Calculated properties

trigonal VMoC [P3m1] | SevenNet-l3i5 (machine-learned potential) | ΔEf -0.3 eV per atom
rhombohedral In₆GaP₂As₅ [R3m] | PBEsol | ΔEf -0.2 eV per atom
fluorite-type SnO2 [Fm-3m] | MS2 | ΔEf -1.7 eV per atom [expt.: SnO2 (tetragonal, P42/mnm): formation enthalpy -2.006 eV/atom (298 K)]
LaPd2Al3 [P6/mmm] | PBE (remark: doubtful: it includes the strain energy of another functional's geometry) | ΔEf -0.8 eV per atom
monoclinic Sn₂SiC₃ [Cm] | PBE (remark: doubtful: it includes the strain energy of another functional's geometry) | ΔEf 0.5 eV per atom
CdMgSSe [P3m1] | PET-MAD-S 1.6+D3(BJ) (machine-learned potential) | ΔEf -1.2 eV per atom
hexagonal HfNiCd [P6̄2m] | PBE | ΔEf -0.2 eV per atom
rhombohedral Mg₃Cd₂O₅ [R3̄m] | PBEsol | ΔEf -2.1 eV per atom
Li4NiHg2Sn [R3m] | WC (remark: doubtful: it includes the strain energy of another functional's geometry) | ΔEf -0.4 eV per atom
Sn3Ge3P8 [R-3m] | PBEsol (remark: doubtful: it includes the strain energy of another functional's geometry) | ΔEf 0.2 eV per atom
trigonal SnSi₇C₈ [P3m1] | PBE | ΔEf -0.1 eV per atom
N2OBr [R-3m] | LDA | ΔEf 1.3 eV per atom
trigonal In₂GaP₃ [P3m1] | PBEsol | ΔEf -0.2 eV per atom
rhombohedral Mg₃V₂As₃ [R32] | PET-OMat-S (machine-learned potential) | ΔEf 0.0 eV per atom
trigonal CuSb₂GaSe₅ [P3m1] | rVV10 | ΔEf -0.2 eV per atom
ZnSiO3 [Ibam], started as C2/c | PBEsol | ΔEf -2.3 eV per atom [expt.: ZnSiO3 (phase not stated): formation enthalpy -2.554 eV/atom (298 K)]
tetragonal SnAu₃ [I4/mmm] | PET-OMat-S (machine-learned potential) | ΔEf -0.1 eV per atom
rhombohedral Sb₂Ga₂PAs₃ [R3m] | PBE | ΔEf 0.0 eV per atom
rhombohedral SnSb₇ [R3̄] | RPBE | ΔEf 0.1 eV per atom
MgAgCu [Imma] | PET-OMAD-S (machine-learned potential) | ΔEf -0.1 eV per atom
Pb2BiTaO6 [P4/mmm] | revPBE (remark: doubtful: it includes the strain energy of another functional's geometry) | ΔEf -1.4 eV per atom
monoclinic Pb₃Si₃N₈ [Pm] | PET-MAD-S 1.6 (machine-learned potential) | ΔEf 0.0 eV per atom
hexagonal LaAg₃Si₂ [P6/mmm] | PBEsol | ΔEf -0.2 eV per atom
AlSb [F-43m] | WC | ΔEf -0.1 eV per atom [expt.: formation enthalpy -50.2 kJ/mol, or -0.26 eV/atom (zincblende, 300 K)]
tetragonal Hg₅STe₄ [I4/mmm] | PET-OMat-S (machine-learned potential) | ΔEf 0.0 eV per atom
hexagonal manganese monosulfide [P6₃/mmc] | LDA | ΔEf -0.6 eV per atom [expt.: MnS (alabandite, Fm-3m): formation enthalpy -213.8 kJ/mol (298.15 K)]
KMnAs [P4/nmm] | r2SCAN (remark: doubtful: it includes the strain energy of another functional's geometry) | ΔEf -0.7 eV per atom
tetragonal Ti₂PN [P4/mmm] | PBE | ΔEf -1.0 eV per atom
Co4NiIrCu2 [P2/m] | PET-OMat-S (machine-learned potential) | ΔEf 0.1 eV per atom
Rb2CoSi2O6 [C2221] | PBE+U | ΔEf -2.6 eV per atom
hexagonal RuBC [P6₃mc] | PET-OMat-S (machine-learned potential) | ΔEf 0.3 eV per atom
cubic beryllium phosphide [Ia3̄] | r2SCAN | ΔEf -0.3 eV per atom